rev-vdW-DF2//r2SCAN+rVV10 predicts that initially bare InP(110), after adsorbing 12.2 I per nm² (1.47 nm² cell) (remark: a lower structure may exist; a rebuilt layer, which a real surface needn't reach; r2SCAN+rVV10 missed its lab check on level shifts) has a ΔV_vac relative to the unmodified surface, referenced to the bulk-like potential in the slab interior of 0.85 eV. rev-vdW-DF2//r2SCAN+rVV10 predicts that initially bare Ge(100), with buckled dimers (p(2×2)), after adsorbing 3.1 S per nm² (1.28 nm² cell) (remark: a rebuilt layer, which a real surface needn't reach; r2SCAN+rVV10 missed its lab check on level shifts) has a ΔV_vac relative to the unmodified surface, referenced to the bulk-like potential in the slab interior of 0.92 eV. rev-vdW-DF2//r2SCAN+rVV10 predicts that α-quartz SiO2(10-10) with 7.6 vicinal silanols per nm², after adsorbing 4.6 HCl per nm² (1.31 nm² cell) has a ΔV_vac relative to the unmodified surface, referenced to the bulk-like potential in the slab interior of 0.29 eV. r2SCAN+rVV10 predicts that hydroxylated monoclinic ZrO2(001), with 7.5 bridging OH per nm², after replacing 7.5 OH per nm² by Cl (1.07 nm² cell) has a ΔV_vac relative to the unmodified surface, referenced to the bulk-like potential in the slab interior of 1.01 eV.